Simulation summary

Nb₂Ru [No. 140]; OFR2; volume per atom: 17 Å³ per atom
B2 AuMg [No. 221], +1.5% biaxial strain parallel to (001); r²SCAN; density ρ: 10.43 g/cm^3; average nearest-neighbor distance ⟨dNN⟩: 2.840 angstrom; minimum first-shell coordination distance d_min of Au: 2.840 angstrom; maximum first-shell bond length around gold: 2.840 angstrom; perpendicular strain ε⊥ along the (001) normal: -2.282 %
Ga₄SiO₄ [No. 82]; SCAN+rVV10; formation energy: -1.3 eV per atom
stannite-type Ag₂ZnGeS₄; SG4; lowest zone-center optical phonon frequency (negative if imaginary): 43.92 cm⁻¹
Ba₂GaAl [No. 160]; r²SCAN+D3(BJ); DOS near EF (about ±0.2 eV): 0.466 states/eV per atom
VW [No. 65]; r²SCAN; λ: 0.465; electron mean free path (EMFP) at 300 K: 7.858 nm
Al [Fm-3m]; LDA (remark: doubtful); vL (polycrystal): 6.593 km/s; isotropic aggregate VS: 3.248 km/s; Debye temperature ΘD from the average sound velocity: 432.2 K; vs lab value: longitudinal speed of sound 6.4 km/s (isotropic material), transverse speed of sound 3.13 km/s (polycrystal, commercial purity foil, ultrasonic velocity), Debye temperature 398 K (fcc)
V5Au [Cmmm]; PET-MAD-S 1.6 (machine-learned potential); formation energy: 0.0 eV per atom
Ta₃Rh₅ [No. 65], (001) biaxial strain, ε∥ = +1.6%, ε⊥ = 0; HSE (remark: without LO-TO splitting); top zone-centre optical mode: 203 cm⁻¹
Mg₂Zn₂SnWO₈ [No. 12]; HSE; formation energy: -1.9 eV per atom
Zr₄Pt₂CN [No. 164]; PET-OMat-S (machine-learned potential); lowest zone-center optical phonon frequency (negative if imaginary): 59.81 cm⁻¹
CuInSn [No. 186], using the AuInSn cell parameters; r²SCAN; ρph(300 K) in the ab plane: 30.24 μΩ-cm; ρc (phonon-limited, 300 K): 40.68 μΩ-cm; λ: 1.315; electron mean free path (EMFP) at 300 K: 3.502 nm
MoPd₄ [No. 166], -0.75% biaxial strain parallel to (0001); SevenNet-0 (machine-learned potential); strain energy: 1.746 meV atom⁻¹; direction-averaged in-plane stress σip (positive for tension): -2.482 GPa
double perovskite Ba₂InSbO₆; OFR2; calculated min. direct gap: 1.008 eV
BaPtAlSn₂ [No. 44]; r²SCAN (remark: without LO-TO splitting); top zone-centre optical mode: 275 cm⁻¹
BN [R3m]; HSE; calculated energy gap: 6.6 eV; vs lab value: BN (phase not stated): band gap 6.0 eV (indirect)
CaZr₂Ir₂ [No. 139]; r²SCAN; formation energy: -0.8 eV per atom
PbZn₃STe₃ [No. 160]; LDA; volume per atom: 28 Å³ per atom
CdHg₂Zn₂S₅ [No. 119]; MACE-MPA-0 (machine-learned potential); K0: 57 GPa
NaLiCdTiO4 [I-4]; GGA-PBEsol; formation energy: -2.2 eV per atom
Cd₅SnS₅Te [No. 156]; TM; volume per atom: 22 Å³ per atom
Si₃GeO₈ [No. 1]; GGA-PBEsol; highest Γ-point phonon frequency of the simulation cell: 1127 cm⁻¹; ΔE_mix vs. I4̄ SiO₂ and I4̄ GeO₂: 8.979 meV atom⁻¹
LaCuO₃ [No. 167]; TM; DOS near EF (about ±0.2 eV): 0.272 states/eV per atom
Mo₃WN₂ [No. 25]; LAK; DOS near EF (about ±0.4 eV): 0.372 states/eV per atom